Calculated properties

HfPtSi2 [Pmc2_1, orthorhombic] | DFT-r2SCAN | mean density of states in a window of roughly ±0.4 eV centred on E_F 0.434 states/eV per atom
SrCa3Mg8 [P3m1, trigonal] | DFT-PBE | mean density of states in a window of roughly ±0.4 eV centred on E_F 0.694 states/eV per atom
HfNbCN [R3m, rhombohedral], substitutional O impurity at the N site (O_{N}), 25% O-doped | rev-vdW-DF2 | mean density of states in a window of roughly ±0.4 eV centred on E_F 0.279 states/eV per atom
NbW3Se8 [Pmm2], neutral W vacancy (site 3 of 3), 24-atom cell | r2SCAN+rVV10 | mean density of states in a window of roughly ±0.4 eV centred on E_F 0.243 states/eV per atom
L12 YAl3 [Pm-3m, cubic], substitutional Ca impurity at the Y site (Ca_{Y}), 25% Ca-doped | WC | mean density of states in a window of roughly ±0.4 eV centred on E_F 0.318 states/eV per atom
HfZrTiN3 [P3m1, trigonal], neutral vacancy on the Ti sublattice (V_{Ti}), 24-atom host supercell | DFT-PBEsol | mean density of states in a window of roughly ±0.4 eV centred on E_F 0.294 states/eV per atom
TaWTe4 [P-6m2, hexagonal], substitutional Sb impurity at the Te site (Sb_{Te}) (next to 3 Ta), 25% Sb-doped | rev-vdW-DF2 (remark: doubtful: the average over energy may be far from the value at the Fermi level itself, and can even change the other way) | mean density of states in a window of roughly ±0.4 eV centred on E_F 0.449 states/eV per atom
Si3C [P-4m2, tetragonal], neutral vacancy on the Si sublattice (V_{Si}) (next to 2 C), 32-atom host supercell | GFN1-xTB (tight binding) | mean density of states in a window of roughly ±0.4 eV centred on E_F 0.252 states/eV per atom
NbWSSe3 [P3m1] | DFT-r2SCAN (remark: doubtful) | mean density of states in a window of roughly ±0.4 eV centred on E_F 0.390 states/eV per atom
HfZr2TiNbN5 [Imm2, orthorhombic] | DFT-PBEsol | mean density of states in a window of roughly ±0.4 eV centred on E_F 0.379 states/eV per atom | mixing enthalpy with respect to Imm2 HfTi3NbN5 and Imm2 HfZr3NbN5 15.66 meV atom⁻¹
(10-10)-oriented hcp Al surface [P6_3/mmc, hexagonal], film thickness 14.8 Å | DFT-PBEsol | mean density of states in a window of roughly ±0.4 eV centred on E_F 0.445 states/eV per atom
C15 CaAl2 [Fd-3m] | DFT (LDA) | mean density of states in a window of roughly ±0.4 eV centred on E_F 0.498 states/eV per atom
TaNb2N3 [P2_1/m, monoclinic], substitutional F impurity at the N site (F_{N}) (next to 3 Nb and 3 Ta), 8.33% F-doped | DFT-PBE | mean density of states in a window of roughly ±0.4 eV centred on E_F 0.411 states/eV per atom
HfTiSi4 [P-1, triclinic], substitutional Nb impurity at the Hf site (Nb_{Hf}), 1/6 substitution | DFT-PBE | mean density of states in a window of roughly ±0.4 eV centred on E_F 0.307 states/eV per atom
HfTi2N3 [P-3m1, trigonal] | DFT-PBEsol | mean density of states in a window of roughly ±0.4 eV centred on E_F 0.361 states/eV per atom
CaCu5 [P6/mmm, hexagonal], neutral vacancy on the Ca sublattice (V_{Ca}), 36-atom host supercell | DFT-PBEsol | mean density of states in a window of roughly ±0.4 eV centred on E_F 0.379 states/eV per atom